HSE run on Hf5TiN6 (P-6m2), Zr substituting for Hf (site 3 of 3), 1 in 20 finished: substitution energy = -0.11 eV
PET-OMat-S (machine-learned potential) run on Zr2Ni3Ir (R-3m, No. 166) finished: elastic Debye temperature = 368.1 K
HSE run on Lu2AlNbO7 (Cm, No. 8), neutral O vacancy defect (site 2 of 5), 33-atom host supercell finished: largest shift of a host atom = 0.106 Å
HSE run on Nb2WMo6 (C2/m, No. 12) finished: density of states within about 0.2 eV of the Fermi level = 0.408 states/eV per atom
r²SCAN run on Li6AsBi (Amm2, No. 38) finished: computed band gap = 0.62 eV
r²SCAN run on InGaAl2Sb4 (Amm2), Zn substituting for Ga (site 2 of 2), 1 in 4 finished: computed widest gap near the Fermi level = 0.729 eV, computed gap between filled and empty levels = 0.000 eV
GGA-PBEsol run on Y4ScAu5 (1 1 0) surface (P4/mmm, No. 123), thickness t = 7.4 Å finished: work function = 3.39 eV
r²SCAN run on BaSrO2 (11-20) surface (P-6m2, No. 187), thickness t = 3.6 Å finished: electron affinity = 0.74 eV
GGA-PBEsol run on AlGa3Ge4O14 (P1, No. 1) finished: volume = 12.0 Å³ per atom
GGA-PBEsol run on NbRuRhAl (P4mm) finished: density of states within about 0.2 eV of the Fermi level = 0.638 states/eV per atom, mean Fermi velocity = 4.138 10⁵ m/s, shear modulus (Hill average) = 92.90 GPa, Young's modulus (Hill average) = 245.4 GPa, elastic constant C11 = 336.6 GPa, elastic constant C12 = 151.8 GPa
Stillinger-Weber (force field) run on CdHg2STe2 (Cmc2_1, No. 36) finished: bulk modulus = 48 GPa
LAK run on Na2LiRhH6 (1 1 0) surface (Fm-3m, No. 225), thickness t = 5.1 Å finished: electron affinity = 1.93 eV